Calculations on K3AuS2 in R32 with SG4 yield an electron effective mass of 0.55 m_e. With PBEsol+SOC, we obtain for GaAl2PAs2 in Imm2 (biaxially strained by -2% in the (100) plane) a theoretical smallest direct gap of 1.500 eV. Calculations on BiNiO3 in R-3c with r2SCAN yield a lattice constant a of 5.445 Å, a lattice constant c of 12.83 Å, a density of 9.550 g/cm³, a mean distance to the nearest neighbour of 2.019 Å and a shortest distance from Bi to another atom of 2.347 Å. Calculations on C14H14N4O6 in P-1 (pressure: 1 GPa) with HSE06+D3 yield a theoretical smallest direct gap of 3.595 eV. With r2SCAN, we obtain for TaNbWMo in Imm2 a formation energy of -0.12 eV/atom. With r2SCAN, we obtain for CdPb5S2Se4 in P1 (lattice fixed to that of CdHg5S2Se4) (remark: doubtful) an electron effective mass of 0.37 m_e. Calculations on Mn4GaC2As in P-6m2 with r2SCAN yield a reflectance at 589 nm of 52.87 %, a refractive index at 589 nm of 3.541, a refractive index at 193 nm of 1.464 and an extinction coefficient at 193 nm of 2.565. Calculations on Ir2CuAl4 in R-3m (+1.5% biaxial strain parallel to (0001), zero out-of-plane strain) with r2SCAN yield a mean distance to the nearest neighbour of 2.523 Å, a shortest distance from Ir to its first shell of neighbours of 2.511 Å and a longest distance from Ir to its first shell of neighbours of 2.912 Å.